Calculated properties

We ran PBEsol on HSE06 geometries on N on O's site next to N on O's site in bixbyite In2O3 in Ia-3 (charge +1, spin 1/2, about C2 symmetry, nucleus: In with 5 O at 2.17 to 2.20 Å and 1 N at 2.28 Å, 2.28 Å from the atom with the most spin, mean of 2 alike) and found that its quadrupole coupling eQVzz/h of ¹¹⁵In is 116 MHz and its net spin on the atom (in its Voronoi cell) is 0.004 electrons.
When a vacancy on the Zn sublattice complexed with a vacancy on the Zn sublattice in monoclinic IGZO (InGaZnO4) in P2/m (Ga and Zn ordered in rows, charge -1, spin 1/2, about C1 symmetry, nucleus: In with 6 O at 2.07 to 2.30 Å, 3.9 Å from the atom with the most spin) is calculated with DD-PBE0 on HSE06 geometries, the quadrupole coupling eQVzz/h of ¹¹⁵In is -249 MHz and the net spin on the atom (in its Voronoi cell) is 0.000 electrons.